Calculated properties

r²SCAN+rVV10 run on clean (111) surface of rhodium, surface Rh atom (bonded to 9 Rh, and to Co of the adsorbate; level with the adsorbate-free surface's top heavy atom) beside intact adsorbed CoCp(CO)2, at a coverage of 1.01/nm² (remark: at best metastable, as a reacted form is lower) finished: min. Rh-Rh bond distance = 2.65 Å, longest Rh–Rh bond length = 2.73 Å, bond length between surface Rh and adsorbate Co = 2.63 Å